DFT results

Within HSE, FeCo6Ga3 (P2_1/m, no. 11) (-3% uniaxial strain along [100]) is found to have a magnetization M of 1.18 μB per atom.